Calculated properties

A tungsten interstitial in In4AsP3 [P-43m, no. 215] (atomically ordered alloy) was studied in r2SCAN+rVV10 (remark: this charge state isn't settled), where its r_min(W–P), charge state q = +4 equals 2.37 Å, its r_min(W–P), charge state q = +2 equals 2.43 Å and its r_min(W–P), charge state q = +1 equals 2.51 Å. Within r²SCAN, a tungsten atom occupying a gallium lattice site in zinc-blende gallium phosphide is found to have a r_min(W–P), charge state q = +1 of 2.37 Å, an off-center distance of the W dopant, charge state +1 of 0.05 Å, a r_min(W–P), charge state q = 0 of 2.35 Å, an off-center distance of the W dopant, charge state 0 of 0.02 Å, a r_min(W–P), charge state q = -1 of 2.32 Å and an off-center distance of the W dopant, charge state -1 of 0.01 Å.